Calculations on V6ON5 in No. 139 with r2SCAN meta-GGA (remark: doubtful) yield a formation energy per atom of -0.96 eV/atom.

With RPA@r²SCAN, we obtain for BaTlO3 in No. 221 a formation energy per atom of -1.44 eV/atom.

Calculations on Ag2CdGeSe3Te in No. 8 with r2SCAN meta-GGA yield a formation energy per atom of -0.32 eV/atom.

With AM05, we obtain for Y2PdMn3In4 in P-4m2 (remark: doubtful: it includes the strain energy of another functional's geometry) a formation energy per atom of -0.01 eV/atom.

With DFT (PBEsol), we obtain for VCo6Ge6 in P6/mmm a formation energy per atom of -0.27 eV/atom.

With DFT-LDA, we obtain for Pt3SiGe4 in No. 6 (remark: doubtful: it includes the strain energy of another functional's geometry) a formation energy per atom of -0.29 eV/atom.

Calculations on Ti3WC2N2 in No. 166 with DFT (PBEsol) yield a formation energy per atom of -1.23 eV/atom.

Calculations on LuSi2 in No. 141 with r2SCAN meta-GGA yield a formation energy per atom of -0.45 eV/atom.

Calculations on Ca2NbO4 in No. 139 with r2SCAN meta-GGA yield a formation energy per atom of -3.04 eV/atom.

Calculations on PbSn2Se3 in No. 164 with HSE06 hybrid DFT yield a formation energy per atom of -0.46 eV/atom.

Calculations on Zr3PdNi3As4 in Pm with DFT (PBEsol) yield a formation energy per atom of -0.86 eV/atom.

Calculations on Cu2HgGeS3Se in No. 8 with r2SCAN meta-GGA yield a formation energy per atom of -0.38 eV/atom.

With r2SCAN meta-GGA, we obtain for Zr3Sc3Rh4In6 in No. 38 a formation energy per atom of -0.74 eV/atom.

Calculations on InGeSb in No. 160 with r2SCAN meta-GGA yield a formation energy per atom of 0.10 eV/atom.

With r2SCAN meta-GGA, we obtain for ScAl6BAs8 in No. 156 a formation energy per atom of -0.50 eV/atom.

With HSE06 hybrid DFT, we obtain for KBe4As2P in C2/m a formation energy per atom of -0.32 eV/atom.

With AM05, we obtain for TiRu2Al5 in No. 8 (remark: doubtful: it includes the strain energy of another functional's geometry) a formation energy per atom of -0.30 eV/atom.

Calculations on BaTiPb2O6 in P4mm with MACE-MPA-0 (machine-learned potential) yield a formation energy per atom of -2.15 eV/atom.

Calculations on MgCdZn5O7 in No. 160 with MACE-MPA-0 (machine-learned potential) yield a formation energy per atom of -1.66 eV/atom.

With AM05, we obtain for Ni8Ga in No. 139 (remark: doubtful: it includes the strain energy of another functional's geometry) a formation energy per atom of -0.14 eV/atom.

Calculations on MgCdGe2As4 in P1 with DFT-LDA (remark: doubtful: it includes the strain energy of another functional's geometry) yield a formation energy per atom of -0.13 eV/atom.

Calculations on Nb2Sn3S10 in No. 12 with r2SCAN meta-GGA (remark: doubtful: it includes the strain energy of another functional's geometry) yield a formation energy per atom of -0.74 eV/atom.

With SG4, we obtain for In7N3As3Sb in No. 44 (remark: doubtful: it includes the strain energy of another functional's geometry) a formation energy per atom of 0.15 eV/atom.

With MS2, we obtain for TiTcNiAl in No. 216 a formation energy per atom of -0.58 eV/atom.